r2SCAN meta-GGA predicts that Sn2PbCdSe4 (Cmmm) has a density of 6.795 g/cm³, a mean distance to the nearest neighbour of 2.941 Å, a lattice constant a of 8.453 Å, a lattice constant b of 11.96 Å, a lattice constant c of 4.220 Å and a mean distance from the Se site to its 6 nearest neighbours of 2.989 Å.
r2SCAN+D3(BJ) gives C4H12Ge (Pnma) a density of 1.385 g/cm³, a mean distance to the nearest neighbour of 1.140 Å, a lattice constant a of 12.89 Å, a lattice constant b of 7.956 Å, a lattice constant c of 6.205 Å and a mean distance from the Ge site to its 4 nearest neighbours of 1.952 Å.
r2SCAN meta-GGA gives Sc3InAl2N6 (Amm2) a density of 5.003 g/cm³, a mean distance to the nearest neighbour of 2.086 Å, a lattice constant a of 4.437 Å, a lattice constant b of 4.452 Å, a lattice constant c of 13.03 Å and a mean distance from the Al site to its 6 nearest neighbours of 2.155 Å.
r2SCAN meta-GGA predicts that SnZn2SeS2 (C2/m) has a density of 4.811 g/cm³, a mean distance to the nearest neighbour of 2.466 Å, a lattice constant a of 13.13 Å, a lattice constant b of 7.109 Å, a lattice constant c of 5.807 Å and a β of the conventional cell of 91.04 °.
r2SCAN meta-GGA gives Ir4N (Pm-3m) a density of 19.50 g/cm³, a mean distance to the nearest neighbour of 2.195 Å, a lattice constant a of 4.055 Å and a mean distance from the Ir site to its first shell of neighbours of 2.587 Å.
HSE06+D3 gives WSSe (P3m1) (P3m1 order with 33% unlike pairs) a density of 8.549 g/cm³, a mean distance to the nearest neighbour of 2.447 Å, a lattice constant a of 3.204 Å and a lattice constant c of 19.32 Å.
r2SCAN meta-GGA gives Cu4Zn2SiGeO4Te4 (Amm2) a density of 6.124 g/cm³, a mean distance to the nearest neighbour of 2.100 Å, a lattice constant a of 7.416 Å, a lattice constant b of 7.797 Å, a lattice constant c of 9.941 Å and a mean distance from the O site to its 4 nearest neighbours of 2.088 Å.
DFT (PBEsol) predicts that KNa2Au3AsP (P1) has a density of 7.052 g/cm³, a mean distance to the nearest neighbour of 2.705 Å, a lattice constant a of 7.204 Å, a lattice constant b of 9.235 Å and a lattice constant c of 9.988 Å.